Computed values

O center in Al12Ga36N48 at +1.5% lattice strain by HSE (32% exact exchange) with Kumagai-Oba charge correction -> depth of the (+1/−1) charge-state transition level -0.269 eV, correlation energy (U) 0.609 eV
Si in Al43Ga5N48 at −1.5% strain by our DFT code (r2SCAN, Freysoldt) -> depth of the (+1/−1) charge-state transition level -0.112 eV, correlation energy (U) 0.334 eV, E_opt 1.29 eV
Sn center in Al39Ga9N48 at +1% lattice strain by VASP (PBEsol, Makov-Payne) -> depth of the (+1/−1) charge-state transition level 0.193 eV, correlation energy (U) -0.107 eV, E_opt 1.35 eV
Sn center in Al28Ga20N48 at +1% lattice strain by VASP (PBEsol, Makov-Payne) -> depth of the (+1/−1) charge-state transition level -0.228 eV, correlation energy (U) 0.546 eV, E_opt 0.982 eV